Computed values

Formula	Symmetry	Case	Theory	Result
monoclinic SnIBr<sub>2</sub>	C2/m	biaxially strained by -2% in the (001) plane	r2SCAN+D3(BJ)	energy relative to the unstrained structure 2.327 meV atom⁻¹; mean biaxial stress (tension positive) -0.433 GPa
rhombohedral Mg<sub>2</sub>InSbO<sub>6</sub>	R3	uniaxial [0001] strain of -2%	HSE06	computed minimum direct band gap 4.313 eV; median ħω of optical transitions 11.48 eV; energy relative to the unstrained structure 3.342 meV atom⁻¹; uniaxial stress (tension positive) -4.560 GPa